Calculated properties

Formula, Space group, Functional, Result
HfZrCTe, P-6m2, r²SCAN, imaginary part of the interband dielectric function at 3 eV 9.5; imaginary part of the interband dielectric function at 5 eV 13
orthorhombic Sr3Al2Si3, "Cmcm, no. 63", r²SCAN, imaginary part of the interband dielectric function at 0.5 eV 30; imaginary part of the interband dielectric function at 0.75 eV 25; imaginary part of the interband dielectric function at 1 eV 14; imaginary part of the interband dielectric function at 1.25 eV 9.0; imaginary part of the interband dielectric function at 1.5 eV 8.4; imaginary part of the interband dielectric function at 2 eV 13